With r2SCAN on r2SCAN+rVV10 geometries, we obtain for a Cl atom (bonded to Ga of the surface) of reacted SiH2Cl2 (split into ClH2Si (on O and Zn) and Cl (on Ga)) on clean amorphous InGaZnO4 surface (coverage = 0.86/nm2) (remark: one small patch, and a learned potential made the glass; other products may be lower) an initial-state Bader charge of Cl (no core hole) of -0.58 e, a Cl Bader charge (core-hole state, incl. hole charge) of 0.12 e and an increase in the adsorbate's Bader electron population with the core hole (an overestimate of the charge transfer) of 0.27.